formula, space group, case, method, remark, result
GeHfSiN4, P21/m, -, LAK, -, electron band mass 0.65 m₀
Ga7As4Sb3, R3, -, PET-OMAD-S (machine-learned potential), -, modulus of rigidity (Hill average) 34.10 GPa; polycrystalline Young's modulus (Hill) 84.90 GPa; elastic stiffness coefficient c11 107.5 GPa; elastic stiffness coefficient c12 32.74 GPa; elastic stiffness coefficient c13 25.84 GPa; elastic stiffness coefficient c33 115.5 GPa
RuLaSr2O6, R-3, -, r2SCAN, -, magnetic moment 0.3 μB/atom
In3Ga3AlBN8, Cm, -, LDA, doubtful: it includes the strain energy of another functional's geometry, In3Ga3Al2N8–In3Ga3B2N8 mixing energy (Cm endmembers as reference) 35.19 meV/atom
ordered In0.6Al0.4P0.2As0.8, Cm, "neutral antisite P on the As sublattice (next to 4 In), 30-atom cell, chemical potentials of the pure elements", PBEsol, -, formation enthalpy -0.1 eV
SiO2, -, "(110) film, about 12 Å thick, with S for the outermost O", PBE, -, E_vac − E_CBM 4.0 eV
1T-HfS2, P-3m1, "sheet, 2 layers", PBE0@PBE, -, theoretical minimum direct energy gap 3.768 eV
beta-Pd3Mg, Pm-3m, "(111) facet, 4.5-Å-thick slab", PBEsol, -, work function Φ 4.8 eV